Calculated properties

| compound | space group | functional | atomic volume [Å³/atom] |
|---|---|---|---|
| monoclinic Ni₃Si₄ | #12 | PET-OMat-S (machine-learned potential) | 13.0 |
| orthorhombic ordered Ta₀.₅Nb₂.₅Cd₂ | #65 | PET-MAD-S 1.6 (machine-learned potential) | 19.3 |